the (110) SrSbO2Cl surface (P21/m) (10.5 Å film) was studied in r²SCAN, where its ionization potential equals 6.24 eV.
Within r²SCAN, EuCoRuSi2 (I-4m2) is found to have a density of states within about 0.4 eV of the Fermi level of 1.152 states/eV per atom, a spin polarisation near the Fermi level of 63.37 %, a shear modulus (Hill average) of 82.42 GPa, a Young's modulus (Hill average) of 198.8 GPa, a largest spin moment on one atom of 6.731 μB and an energy of mixing from EuRu2Si2 and EuCo2Si2 in the I4/mmm structure of 3.197 meV/atom.
Within r²SCAN+SOC, a neutral platinum monovacancy (V_Pt) (site 2 of 4) in WPt9In2 (P4/mmm) (24-atom cell) is found to have a density of states within about 0.4 eV of the Fermi level of 0.475 states/eV per atom.
K2BC3N3 (Fdd2) was studied in HSE, where its computed smallest direct gap equals 3.493 eV.
the (010) Au4InSn2 surface (Pbam) (10.4 Å film) was studied in r²SCAN, where its surface energy equals 0.63 J/m2.
A substitutional calcium impurity at the sodium site (Ca_Na) in K2NaInBr4 (P2/m) (1 in 4) was studied in GGA-PBEsol (remark: doubtful), where its net spin moment of the cell equals 0.495 μB and its largest spin moment on one atom equals 0.032 μB.
Within HSE, a (110) film of NbPt2 (about 10 Å thick, with Ti for the outermost Nb) is found to have a work function of 4.59 eV.
Within HSE, the (110) Pt4NiAg surface (P4/mmm) (5.8 Å film) (remark: doubtful) is found to have a work function of 5.05 eV.
Within r²SCAN+D3(BJ)-ATM, a neutral francium self-interstitial (Fr_i) in Fr2HCl (R-3m) (28-atom cell, from the pure elements) (remark: doubtful: it includes the strain energy of another functional's geometry) is found to have a formation energy of 2.17 eV.
Er substituting for Ag in L12 Pt3Ag (Pm-3m) (1 in 8) was studied in HSE, where its density of states within about 0.4 eV of the Fermi level equals 0.733 states/eV per atom, its spin polarisation near the Fermi level equals -14.19 %, its net spin moment of the cell equals 4.316 μB and its largest spin moment on one atom equals 3.172 μB.
AgCu5 (P4/mmm) was studied in GGA-PBEsol (remark: without LO-TO splitting), where its highest zone-center phonon equals 250 cm-1.
Within HISS, the (101) SrNi2Si2 surface (I4/mmm) (7.5 Å film) is found to have a computed band gap of 0.00 eV.